{"formula": "reaction Rh(EtCp)(cod)* + O* → Rh(cod)* + cyclo[C(CH2CH3)(O)CHCHCHCH]* on Rh(111) precovered with 7.6 O per nm²", "case": "1.57 nm² cell, cod: 1,5-cyclooctadiene", "xc": "rev-vdW-DF2", "remark": "the layer has a lower arrangement that the search missed; the barrier may be too high, as the path starts above the reactants' lowest state; the layer rearranges into a higher form than its reference, and a lower one may exist; the search may have missed a lower arrangement of the layer; the barrier may be too low, as DFT didn't follow the whole path; a lower path may have been missed; DFT didn't follow the whole path", "stretched Rh-C bond length in the TS geometry (bond breaking) [Å]": 2.14, "r(C···O) of the newly forming bond in the transition structure [Å]": 2.02, "magnitude of the TS imaginary frequency with the slab atoms held fixed [cm^-1]": 316, "Q_ads^TS (Bader, net) [e]": 0.03, "ZPE correction to the forward barrier [eV]": -0.05}